Simulation summary

Crystal	Case	Method	Remark	O K-edge XANES onset energy at σ = 0.25 Mb [eV]	O K-edge XAS centroid (528–548 eV) [eV]	Photon energy of the 1st of 2 absorption maxima at the oxygen K edge [eV]	Photon energy of O K-edge absorption peak 2 of 2 [eV]
a-InGaZnO4 (cooling rate 3 K/ps)	O atom (neighbours Zn at 1.98 Å (which has 4 O), In at 2.13 Å (6 O), Ga at 2.18 Å (5 O), In at 2.20 Å (6 O)), pristine structure from quench run 1, 1 eV line broadening, absolute energy scale set by the measured peak of ZnO	r2SCAN with half a core hole	such values missed their lab check; a learned potential made the glass	532.03	538.50	533.9	539.2